## Ti2TaNbN4 (I4/mmm)
r²SCAN+SOC results
mean atomic volume: 10.1 A^3/atom